Computed values

amorphous Si3N4 with 4.3 NH2 and 4.3 NH per nm², full inhibitor layer of ethanethiol (bound by EtSH + NH2* → C2H5S* + NH3), 1.16 nm² cell, 3.4 molecules per nm² / r²SCAN+rVV10 (remark: one patch of a glass that a learned potential made; the slab has a lower form; this layer may not form) / mean length of the S-Si bonds to the surface: 2.16 Å / mean Bader charge of a molecule's largest adsorbed fragment: -0.71 e / change in the cell's dipole moment from the uninhibited surface (positive if its positive end points outward): -0.40 e Å